Calculations on the gas-phase ion-pair formation e⁻ + ZrHCl3 → ZrHCl2⁺ + Cl⁻ + e⁻ with B2GP-PLYP-D3(BJ)//ωB97X-D3(BJ) (remark: not checked against measurements) yield a thermochemical threshold at 0 K of 9.25 eV. Calculations on the dissociation step *RuO(C6H6) → *RuO + *C6H6 on the (0001) facet of Ru with harmonic transition-state theory on optB88-vdW//rev-vdW-DF2 (remark: the same calculation in rev-vdW-DF2 missed its lab check on barriers) yield a base-10 logarithm of the forward reaction rate constant in s⁻¹ at 200 °C of 10.1, a base-10 logarithm of the forward reaction rate constant in s⁻¹ at 300 °C of 10.6, a base-10 logarithm of the forward reaction rate constant in s⁻¹ at 400 °C of 10.9 and a common logarithm of the rate constant of the back reaction in s⁻¹ per site, at 300 °C and unit coverages of 5.8. Calculations on the (C_O–As_Si) defect complex in quartz (silicon(IV) oxide) (space group P3_221, trigonal) (charge 0, spin 1/2, about C1 symmetry, nucleus: O with 2 Si at 1.60 to 1.61 Å, 2.87 Å from the atom with the most spin) with DD-PBE0 on HSE06 geometries yield a ¹⁷O Fermi contact term of -4.52 MHz, an anisotropic ¹⁷O hyperfine coupling constant b (A∥ = a + 2b) of -3.15 MHz, an electric quadrupole interaction constant eQV_zz/h of O-17 of -4.90 MHz and a net unpaired spin inside the atomic Voronoi polyhedron of 0.018 electrons. Calculations on a free-standing (101) slab of polar orthorhombic (Pca21) HfO2 with 6 cation layers (polar axis c, with 1 × (F⁻ added on the positive face and O replaced by F on the negative face) per 36 Å² cell) with r2SCAN+rVV10 (remark: not checked against measurements) yield a mean Bader charge of the cations in cation layer 1 from the face the polarization points toward of 2.62 e, a mean Bader charge of the cations in cation layer 2 from the face the polarization points toward of 2.65 e, a mean Bader charge of the cations in cation layer 3 from the face the polarization points toward of 2.66 e, a mean Bader charge of the cations in cation layer 4 from the face the polarization points toward of 2.66 e, a mean Bader charge of the cations in cation layer 5 from the face the polarization points toward of 2.66 e and a mean Bader charge of the cations in cation layer 6 from the face the polarization points toward of 2.62 e. Calculations on the gas-phase insertion NbH3Cp2 + SiH2 → NbH2(SiH3)Cp2 with r2SCAN-D4//ωB97X-D3(BJ) (remark: the same calculation in ωB97M-V missed its lab check on activation energies) yield an activation enthalpy at 298 K relative to the separated reactants on the singlet surface of -123.7 kJ mol⁻¹. Calculations on the reaction Hf(N(CH3)2)4* → Hf(CH3NCH2)(N(CH3)2)3* + H* on Hf/N-terminated HfN(100) with optB88-vdW//rev-vdW-DF2 (remark: this method puts whole depositions too far uphill; the program warned about an electronic state) yield an energy of reaction with all species adsorbed separately of -0.76 eV. With ωB97M-V//ωB97X-D3(BJ), we obtain for gaseous SnH2(NMe2)2 (name: bis(dimethylamido)dihydridotin) (remark: not checked against measurements; the ion is at best metastable) an adiabatic electron affinity (AEA) of -0.02 eV and a VDE of the anion of 1.35 eV. With rev-vdW-DF2, we obtain for Ge in place of one Mo atom 4.4 Å below the Mo(110) surface (remark: this method missed its lab check on pure metals) a substitution energy E_sub (Ge on the Mo site, elemental solid reference states) of 0.06 eV. With r2SCAN+rVV10//rev-vdW-DF2, we obtain for the reaction Mo(HBr)(NH)Br2* → Mo(NH)Br2* + HBr* on Mo/N-terminated β-Mo2N(001) (remark: the same calculation in rev-vdW-DF2 missed its lab check; the saddle has no imaginary mode on a rigid slab) a transition-state energy relative to the adsorbed reactant of 0.25 eV. With ωB97M-V//r2SCAN+rVV10, we obtain for the reaction Hf(HCOO)* + 3 F* → Hf vacancy + HfF3(HCOO)(g) at a top Hf atom (originally bonded to 6 F) on HfF4 in the amorphous phase (1.39 nm² cell) (remark: not checked against measurements; one site of one small amorphous model) an etch product desorption energy of 3.62 eV. Calculations on the gas-phase dissociative electron attachment e⁻ + SbEt → Sb + C2H5⁻ with B2GP-PLYP-D3(BJ)//ωB97X-D3(BJ) (remark: not checked against measurements) yield a thermochemical threshold at 0 K of 2.22 eV. With scalar-relativistic r2SCAN, we obtain for an isolated pair of neutral Ge and Bi atoms (lowest electronic state found, the interaction energy over the bare nuclei's repulsion) (remark: not checked against measurements; lacks spin-orbit coupling, which matters here) a screening function at r = 1.1 Å of 0.00407, a screening function at r = 1.2 Å of 0.00282, a screening function at r = 1.3 Å of 0.00196, a screening function at r = 1.4 Å of 0.00136, a screening function at r = 1.5 Å of 0.000922 and a screening function at r = 1.6 Å of 0.000605. Calculations on the reaction CH3C(O)NC* → CH3CO* + CN* on Cu(111) with r2SCAN+rVV10//rev-vdW-DF2 (remark: not checked against measurements) yield an energy of reaction with all species adsorbed separately of 0.39 eV. Calculations on an unsupported (100) thin film of β-phase (C2/m) Ga2O3 with a thickness of 6 cation layers (indexed on a 12.2 × 3.0 × 5.8 Å cell, 2×1 cell, with 4 H2O taken up on each face per 35 Å² cell) with PBEsol on r2SCAN+rVV10 geometries (remark: not checked against measurements; some molecules are loosely bound and turn easily; sensitive to the arrangement of H) yield a magnitude of the vacuum-level offset between the two faces of 0.01 eV. With rev-vdW-DF2 on r2SCAN+rVV10 geometries, we obtain for single Sb atom on suspended monolayer h-BN with a six-atom nanopore (one ring missing) (remark: the same calculation in r2SCAN+rVV10 missed its lab check) an E_ads at the most favorable site, referenced to the isolated atom, positive for binding of 5.02 eV and a lowest-energy-site energy with respect to an adatom on the pristine monolayer of -4.85 eV. With optB88-vdW//rev-vdW-DF2, we obtain for Al(CH3CH(CH2)CH3)Br* decomposition to Al(CH3CH(CH2)CH3)* + Br* on the aluminum-terminated (110) surface of Al3Ti (remark: this method puts whole depositions too far uphill) an energy of reaction with all species adsorbed separately of 0.21 eV.